{"compound": "Sn(NMe2)4 adsorbed on a free monolayer of MoS2, with one top S in 16 missing", "system": "coverage 0.72 per nm², intact", "method": "r2SCAN+rVV10", "shortest nonbonded distance from adsorbate H to surface Mo [Å]": 3.31, "largest change in Sn-N bond length on adsorption [Å]": -0.021, "largest change in C-N bond length on adsorption [Å]": -0.012}